First-principles data

We ran transition-state theory on optB88-vdW//r2SCAN+rVV10 on trimethylaluminium adsorbed on a full inhibitor layer of acetic acid (bound by AcOH + OH* → C2H3O2* + H2O; 5.4 per nm²), less one molecule per cell, on amorphous Al2O3 with 7.2 OH per nm² (1.11 nm² cell, gas at 10 Pa) (remark: not checked against measurements; one patch of a glass that a learned potential made; the reference layer relaxed to a lower form; the slab has a lower form; with estimated vibrations) and found that its log10 of the equilibrium fractional coverage by the intact molecule at 250 °C, ignoring reactions is -0.7.
When In on Zr's site in monoclinic ZrO2 (space group P21/c) (net spin 1 μB at charge 0 and 0 μB at charge -1) is calculated with HISS (remark: the same atoms are lower as another defect; the host also self-traps holes; such values missed their lab check), the vertical photoionisation energy for hole release from charge state 0 is 2.68 eV.
We ran transition-state theory with Eckart tunneling on PW6B95-D3(BJ)//ωB97X-D3(BJ) (ωB97X-V for some structures) on the reaction WCl₅(g) + SiHCl₃(g) → W(SiCl₃)Cl₄(g) + HCl(g) (remark: not checked against measurements; strong spin-orbit coupling is left out) and found that its log10(k∞/cm³ molecule⁻¹ s⁻¹) at 100 °C is -31.7, its log10(k∞/cm³ molecule⁻¹ s⁻¹) at 200 °C is -28.1, its log10(k∞/cm³ molecule⁻¹ s⁻¹) at 300 °C is -25.7 and its log10(k∞/cm³ molecule⁻¹ s⁻¹) at 400 °C is -23.9.
We ran r2SCAN+rVV10 on a 180° ferroelectric domain wall lying in the (101̄0) plane of wurtzite Zn₀.₉₁₇Mg₀.₀₈₃O (inversion domain boundary of zigzag IDB* type, one randomly generated alloy arrangement with 216 sites) and found that its cell length a (monodomain) is 3.229 angstrom and its unit-cell edge c of a single domain is 5.187 angstrom.
When electron-impact ion-pair formation from gas-phase BH(NH₂)₂ yielding BH(NH₂)⁺ and NH₂⁻ is calculated with B2GP-PLYP-D3(BJ)//ωB97X-D3(BJ) (remark: not checked against measurements), the thermodynamic threshold energy at 0 K is 11.69 eV.
When the product-side complex on the gas-phase silylation pathway from RuCl₂(CO)₃ + Si₂H₆ to Ru(SiH₃)Cl(CO)₃ + SiH₃Cl (S = 0) is calculated with r2SCAN-D4//ωB97X-D3(BJ) (remark: not checked against measurements), the relative enthalpy at 298 K (vs. separated reactants) is -139.2 kJ mol⁻¹.
When Hf(NO3)4 adsorbed on a full inhibitor layer of bis(dimethylamino)dimethylsilane (bound by SiMe2(NMe2)2 → SiC6H17N2* + ½ H2; 1.9 per nm²) on Ru (0001), bare (A = 1.57 nm² per cell) is calculated with transition-state theory on rev-vdW-DF2//r2SCAN+rVV10 (remark: not checked against measurements; the inhibitors move aside, over an unknown barrier; with estimated vibrations), the molecular desorption activation energy from the local Arrhenius slope at 250 °C is 2.26 eV, the log10 of the first-order rate constant for molecular desorption in s⁻¹ at 150 °C is -8.1, the log10 of the first-order rate constant for molecular desorption in s⁻¹ at 250 °C is -2.9 and the log10 of the first-order rate constant for molecular desorption in s⁻¹ at 350 °C is 0.5.
When the first intermediate in the aqueous cleavage of the Si-N bond of Si(NH2)3-N(CH3)SiH3 (a cluster model of SiCN) by acid hydrolysis with H3O⁺ (3 further explicit waters, etchant at 1 mol/L, associative path; at this point: adduct) is calculated with B3LYP-D4/C-PCM, the Si–N(leaving group) distance is 1.744 angstrom, the Si–O distance to the incoming group is 1.919 angstrom and the angle subtended at the central atom by the added group and the leaving group is 92 deg.
We ran RPBE//r2SCAN+rVV10 on butylphosphonic acid adsorbed on TiN(111) ending in a complete oxygen layer at the would-be nitrogen sites, with every third O atom bonded to H (A = 0.93 nm² per cell) (remark: not checked against measurements) and found that its molecular E_ads, negative for exothermic adsorption is -0.68 eV.
We ran r2SCAN with semicore states on an O atom (bonded to 1 In, 1 Ga and 1 Zn at 1.84 to 2.09 Å) in amorphous oxide with a metal composition of In:Ga:Zn = 2:2:1 (quenched sample no. 5, free of defects) (remark: such values missed their lab check; a learned potential made the glass) and found that its NQCC C_Q for ¹⁷O is 4.70 MHz.
We ran PBEsol on gallium oxide (space group C2/m, #12) (monoclinic β-gallia structure with a > c > b and β = 104°, tensile loading in the [010] direction, all other stresses zero) (remark: the same calculation in r2SCAN missed its lab check; in r2SCAN an instability sets in before the peak) and found that its tensile σ_ideal (first true-stress peak) is 23.0 GPa.
When the initial uptake of (2,4-dimethylpentadienyl)(ethylcyclopentadienyl)ruthenium after the inhibitor butanal (100 Pa; a layer with a one-molecule gap in each cell wherever it stays) on Ru(0001) (clean) vs. a-SiO₂ (4.1 OH nm⁻²) (precursor pressure of 10 Pa) is calculated with transition-state theory on rev-vdW-DF2//r2SCAN+rVV10 (no better than guessing on published processes) (remark: this method missed its lab check on sticking probabilities; first steps on ideal surfaces, not a film's selectivity; one patch of a glass that a learned potential made; the slab has a lower form; this approach missed its lab check on selectivity; uptake on Ru(0001) may be too high; uptake on SiO2 is rough), the log10 of the ratio of the uptake rate on Ru(0001) to that on SiO₂ at 250 °C is 4.0 and the log10 of the ratio of the uptake rate on Ru(0001) to that on SiO₂ at 350 °C is 2.4.
When subsurface N_i in MoSi₂(112) (tetragonal, Si termination) (adsorbate density 4.8 N nm⁻² (4/cell), lowest-energy subsurface position of the weakest-bound atom for depths down to 2.15 Å, remaining adsorbates on the surface) is calculated with rev-vdW-DF2, the lowest of the three vibrational frequencies of N (host atoms fixed) is 421 cm^-1, the wavenumber ν̃ of the second highest of three localised nitrogen vibrations in a static lattice is 450 cm^-1 and the frozen-host frequency of the hardest of the three vibrational modes of the nitrogen atom is 837 cm^-1.
We ran DD-r2SCAN on the complex formed by a substitutional C impurity and a Ge vacancy in germanium-I (total magnetic moment 1 μB for q = -1 and 2 μB for q = -2) (remark: the spin is unsure; depends on the cell's size; such values missed their lab check) and found that its relaxation energy in charge state -1, from the equilibrium geometry of charge state -2 is 0.04 eV, its HR factor, q = -1, starting at the q = -2 geometry is 4.1, its effective phonon frequency ħΩ for charge state -1 in the -1/-2 configuration coordinate diagram is 9 meV, its relaxation energy in charge state -2, from the equilibrium geometry of charge state -1 is 0.06 eV, its HR factor, q = -2, starting at the q = -1 geometry is 6.1 and its effective phonon frequency ħΩ for charge state -2 in the -1/-2 configuration coordinate diagram is 9 meV.
When the binding of the NO₃⁻ anion to [Ni(H₂O)₆]²⁺ yielding [Ni(NO₃)(H₂O)₅]⁺ + H₂O in water (ligand, in any protonation state: nitrate) is calculated with ωB97M-V/C-PCM//B3LYP-D4 with no outer waters (remark: the same calculation in ωB97M-V/SMD missed its lab check), the log10 of the association constant at 25 °C is 5.4.
When H₃O⁺-mediated Ge–O bond hydrolysis in GeCl(OH)₂–OGeH₃ (GeO₂ cluster model) in aqueous solution (1 M etchant, 3 more waters treated explicitly, associative channel) is calculated with PBE0-D3(BJ)/SMD//B3LYP-D4 (remark: this method missed its lab check), the product-complex free energy at 25 °C, referenced to the free reactants is 27.7 kJ mol⁻¹.
We ran r2SCAN on a Ga atom (bonded to 4 O; 2.58 Å from the defect) at interstitial H (charge +1; as a hydroxyl; nearest metals Zn at 2.2 Å, Zn at 2.4 Å, Zn at 2.4 Å, Ga at 2.6 Å and Zn at 2.8 Å) in amorphous In-Ga-Zn oxide (In:Ga:Zn = 1:3:6) (remark: not checked against measurements; a learned potential made the glass; includes a lasting rearrangement of the glass; without the cell's charged background, about 0.2 eV higher per unit of positive charge; with the core hole its sign may differ) and found that its Ga 1s XPS binding energy shift (initial-state approximation) referenced to the mean of all Ga sites in the defect-free film is -0.14 eV and its defect-induced initial-state shift in the Ga 1s binding energy of the same atom is 0.03 eV.
We ran r2SCAN+rVV10 on a 4-layer stack of InSe in AbbA CaaC AccA CbbC stacking (sites lettered from the bottom, anions in capitals) and found that its fixed lattice constant (a = a_monolayer) is 4.005 angstrom.
We ran r2SCAN on Al at the Rh(111)/β-Si₃N₄(0001) coincidence interface (1.56 nm² of interface per solute atom, surface cell ratio 25:3, relative rotation 30°, residual Si₃N₄ strain 2% / 2%) (remark: this method missed its lab check; an idealized interface, with no sites tried inside the Si3N4; the host has moments that may be an artifact; includes a transfer of charge that parted faces wouldn't have) and found that its Rice-Wang change in work of separation per solute atom, solute on the Si₃N₄ fracture surface (negative if embrittling) is 2.45 eV and its segregation-induced change in W_sep per unit area (solute staying on the Si₃N₄ fracture surface) is 0.25 J m-2.
When gaseous BCl3(AsH3) (name: (arsine)trichloroboron) is calculated with binary-encounter-Bethe (BEB) theory on Hartree-Fock orbitals with an ωB97M-V threshold (remark: not checked against measurements), the total electron impact ionisation cross-section at 100 eV is 15.1 Å², the total electron impact ionisation cross-section at 200 eV is 11.5 Å², the total electron impact ionisation cross-section at 500 eV is 6.54 Å² and the total electron impact ionisation cross-section at 1000 eV is 3.91 Å².
We ran HSE06 + Boltzmann transport with a constant mean free path on LaSn₂ (space group Cmmm, #65) (r²SCAN geometry, a < c < b setting) (remark: not checked against measurements) and found that its three-axis-averaged transverse orbital Δρ/ρ(0) at Bℓ = 100 T nm (ℓ the mean free path) is 2.6 %, its three-axis-averaged transverse orbital Δρ/ρ(0) at Bℓ = 1000 T nm (ℓ the mean free path) is 50 %, its longitudinal orbital MR (three-axis average, field × mean free path = 100 T nm) is 1.1 % and its longitudinal orbital MR (three-axis average, field × mean free path = 1000 T nm) is 15 %.
We ran PBE0-D4//rev-vdW-DF2 on solid Zn(phen)(acac)2 (molecular crystal, space group Pbcn, 4 formula units per primitive cell) (remark: the same calculation in rev-vdW-DF2 missed its lab check on differences between like compounds) and found that its sublimation energy at 0 K without ZPE is 182.7 kJ mol⁻¹, its estimated sublimation enthalpy ΔH_sub at 298 K (static ΔE_sub − 2RT) is 177.8 kJ mol⁻¹ and its D4 term of the sublimation energy excluding zero-point and thermal effects is 169.6 kJ mol⁻¹.
We ran collision-limit rate theory on PW6B95-D3(BJ)//ωB97X-D3(BJ) on the exchange reaction TaI₅(g) + Al(CH₃)₂Cl(g) → TaClI₄(g) + Al(CH₃)₂I(g) (remark: not checked against measurements; no saddle was found, and the real rate may be far lower) and found that its decadic logarithm of an upper limit on the reaction rate constant in cm³ per molecule per second at 100 °C in the high-pressure limit is -9.8, its decadic logarithm of an upper limit on the reaction rate constant in cm³ per molecule per second at 200 °C in the high-pressure limit is -9.8, its decadic logarithm of an upper limit on the reaction rate constant in cm³ per molecule per second at 300 °C in the high-pressure limit is -9.7 and its decadic logarithm of an upper limit on the reaction rate constant in cm³ per molecule per second at 400 °C in the high-pressure limit is -9.6.
We ran transition-state theory on optB88-vdW//r2SCAN+rVV10 on the reaction [C4H10O3P]H* + Mo(NtBu)2(NMe2)2 → [C4H10O3P]Mo(NtBu)2(NMe2)* + HNMe2 (Mo(NtBu)2(NMe2)2 = bis(tert-butylimido)bis(dimethylamido)molybdenum) at a full inhibitor layer of butylphosphonic acid (bound by BuPO3H2 → PC4H10O3* + ½ H2; 5.4 per nm²) on W (110), bare (10 Pa gas pressure, 1.48 nm² cell) (remark: not checked against measurements; from a constrained structure, not a true saddle; with estimated vibrations) and found that its Arrhenius activation energy for reaction from the adsorbed state (250 °C) is 5.53 eV, its lg(k/s⁻¹) for the reaction starting from the adsorbed state, 250 °C is -44.0 and its decadic logarithm of the reaction probability per incident molecule at 250 °C is -55.4.